Simulation summary

DFT-HSE06 gives Rb<sub>2</sub>VCl<sub>3</sub>F(100) surface in Immm (4.2 Å film) (remark: not the ground state) a surface energy of 0.26 J/m2.